- tetragonal AlFeLa2O6 (I4/m, No. 87), neutral iron vacancy, 40 atoms per supercell, pure elements as reference: PBEsol (remark: not the ground state; doubtful) energy of formation 2.4 eV
- Ca2Au3Ga4Al (P-4m2), neutral Ga vacancy (site 1 of 3), 30-atom cell, from the pure elements: r2SCAN energy of formation 1.0 eV
- monoclinic AsCdHK2 (P21/m, No. 11), neutral oxygen in an interstitial position, 30 atoms per supercell, pure elements as reference: LDA (remark: doubtful: it includes the strain energy of another functional's geometry) energy of formation -3.8 eV
- monoclinic HgS4Zn3 (Pm, No. 6), neutral sulfur vacancy (site 4 of 4), 32 atoms per supercell, pure elements as reference: MACE-MPA-0 (machine-learned potential) energy of formation 1.4 eV